{"formula": "In-Ga-Zn oxide (amorphous, 1:3:2 metal atomic ratio)", "case": "O atom (neighbours Ga at 1.81 Å (which has 4 O), Ga at 1.82 Å (3 O), Zn at 1.99 Å (5 O); 2.82 Å from the defect) at an O vacancy (charge +1; the missing O was bonded to 2 Ga and 1 Zn; nearest metals Ga at 1.8 Å, Ga at 1.9 Å, Zn at 2.7 Å, Ga at 3.5 Å and Zn at 3.6 Å)", "xc": "r²SCAN", "remark": "not checked against measurements; a learned potential made the glass; this form is never the stable one in HSE06", "isotropic ¹⁷O hyperfine coupling [MHz]": -30.8, "principal ¹⁷O hyperfine value (smallest in size) [MHz]": -17.9, "principal ¹⁷O hyperfine value (middle in size) [MHz]": -18.0, "principal ¹⁷O hyperfine value (largest in size) [MHz]": -56.4}
{"formula": "a-InGaZnO4 obtained at a quenching rate of 3 K ps⁻¹", "case": "O atom (neighbours Ga at 1.83 Å (which has 4 O), Zn at 1.94 Å (4 O), In at 2.14 Å (5 O); H at 2.25 Å; 2.25 Å from the defect) at interstitial H (charge 0; as H on metal; nearest metals Zn at 1.7 Å, Ga at 2.1 Å, Zn at 2.8 Å, Ga at 3.2 Å and In at 3.4 Å)", "xc": "HSE06 on r²SCAN geometries", "remark": "a learned potential made the glass; this form is never the stable one in HSE06", "isotropic ¹⁷O hyperfine coupling [MHz]": -75.0, "principal ¹⁷O hyperfine value (smallest in size) [MHz]": -52.0, "principal ¹⁷O hyperfine value (middle in size) [MHz]": -52.0, "principal ¹⁷O hyperfine value (largest in size) [MHz]": -122}
{"formula": "a-In-Zn-O (cation ratio In:Zn = 1:3)", "case": "O atom (neighbours Zn at 1.97 Å (which has 4 O), Zn at 2.03 Å (4 O), In at 2.19 Å (5 O), In at 2.39 Å (6 O); H at 2.18 Å; 2.18 Å from the defect) at interstitial H (charge 0; as H on metal; nearest metals Zn at 1.7 Å, Zn at 1.9 Å, In at 2.1 Å, In at 2.7 Å and Zn at 3.1 Å)", "xc": "r²SCAN", "remark": "a learned potential made the glass; the structure isn't a minimum in HSE06; this form is never the stable one in HSE06", "isotropic ¹⁷O hyperfine coupling [MHz]": -40.1, "principal ¹⁷O hyperfine value (smallest in size) [MHz]": -17.2, "principal ¹⁷O hyperfine value (middle in size) [MHz]": -17.3, "principal ¹⁷O hyperfine value (largest in size) [MHz]": -85.8}
{"formula": "amorphous Ga2O3", "case": "O atom (neighbours Ga at 1.84 Å (which has 5 O), Ga at 1.87 Å (5 O), Ga at 1.90 Å (3 O); 3.86 Å from the defect) at an O vacancy holding one H (charge 0; as H on metal; the missing O was bonded to 3 Ga; nearest metals Ga at 1.8 Å, Ga at 2.0 Å, Ga at 2.2 Å, Ga at 3.2 Å and Ga at 3.3 Å)", "xc": "LAK on r²SCAN geometries", "remark": "not checked against measurements; a learned potential made the glass; this form is never the stable one in HSE06", "isotropic ¹⁷O hyperfine coupling [MHz]": -53.8, "principal ¹⁷O hyperfine value (smallest in size) [MHz]": -45.2, "principal ¹⁷O hyperfine value (middle in size) [MHz]": -45.3, "principal ¹⁷O hyperfine value (largest in size) [MHz]": -70.9}